Simulation summary

| Formula | Symmetry | Theory | Result |
|---|---|---|---|
| Li2UMoO6 | No. 1 | r2SCAN+U | maximum integrated spin magnetization within an atomic sphere 1.05 Bohr magnetons |
| V6SnP | Pm-3 | r²SCAN | interband ε_2 at 3 eV 22; interband ε_2 at 5 eV 9.0 |
| SrFe4Am3O12 | No. 6 | r2SCAN+U | EFG tensor eigenvalue V_zz for Sr 6.74 ×10²¹ V/m²; quadrupole asymmetry parameter for strontium 0.28; Sr quadrupolar coupling constant C_Q (absolute value) 49.7 MHz; Sr NQR frequency ν_NQR (highest line) 8.23 MHz |
| MnPdRhO6 | No. 163 | r²SCAN | Mn 3d PDOS at E_F (states/eV/Mn atom) 0.13; Pd 4d PDOS at E_F (states/eV/Pd atom) 0.19; Rh 4d PDOS at E_F (states/eV/Rh atom) 0.95; O 2p PDOS at E_F (states/eV/O atom) 0.21 |
| Hf4N5 | I4/m | r²SCAN | formation energy from the elements -1.85 eV atom⁻¹ |
| Rb2KVCl6 | No. 12 | r2SCAN+U+rVV10 | avg. Bader charge (Rb) 0.88 e; avg. Bader charge (K) 0.84 e; avg. Bader charge (V) 1.81 e; avg. Bader charge (Cl) -0.74 e |
| Na2Mn(SO4)2 | C2/c | r2SCAN+U | second-order elastic constant C46 -5.2 GPa |
| Ca3TaNb3N8 | No. 166 | r²SCAN | average Bader volume per Ca atom 11.6 Å³; average Bader volume per Ta atom 9.7 Å³; average Bader volume per Nb atom 10.5 Å³; average Bader volume per N atom 14.3 Å³ |
| YScFe4B4 | No. 123 | r²SCAN | EFG tensor eigenvalue V_zz for Y -7.41 ×10²¹ V/m²; quadrupole asymmetry parameter for yttrium 0.00; EFG tensor eigenvalue V_zz for Sc -2.85 ×10²¹ V/m²; quadrupole asymmetry parameter for scandium 0.00; Sc quadrupolar coupling constant C_Q (absolute value) 15.2 MHz; Sc NQR frequency ν_NQR (highest line) 3.25 MHz |
| Rh3Be5 | No. 65 | r²SCAN | average Bader volume per Rh atom 22.7 Å³; average Bader volume per Be atom 2.4 Å³ |
| Sc4ZnAl3 | No. 166 | r²SCAN | CIELAB lightness L* 81; CIELAB red-green coordinate a* -1; CIELAB b* (+ yellow, − blue) 5; CIELAB chroma 5 |
| C8H9BrO2 | No. 62 | r2SCAN+rVV10 | effective mass of electrons along the crystallographic a axis 2.8 m0; electron mass parallel to the c-axis 2.9 m0 |
| Cu6MgS6 | No. 166 | r²SCAN | plasma frequency 2.77 eV; r.m.s. Fermi speed 3.57 ×10⁵ m/s; interconnect figure of merit ρλ 23.8 ×10⁻¹⁶ Ω m²; minimum unscreened plasma frequency 1.07 eV; maximum plasma frequency 3.31 eV; product of resistivity and electron mean free path along the most favourable axis 16.8 ×10⁻¹⁶ Ω m² |
| Ti2NbAl | Cmcm | r²SCAN | unscreened Drude plasma energy 2.85 eV; unscreened plasma energy (minimum over polarisation directions) 2.53 eV; lowest-energy plasmon 17.43 eV; total solar absorptance of an opaque surface 41 %; fraction of daylight transmitted by a 10-nm-thick film 19 %; hyperbolic bandwidth 0.00 eV |
| HgHfSe2 | No. 160 | r2SCAN with spin–orbit coupling | valence-band spin splitting 0.00 meV; conduction-band spin splitting 0.00 meV |
| Ca2LaMg2 | No. 63 | r²SCAN | magnetic moment 0.05 μ_B/atom |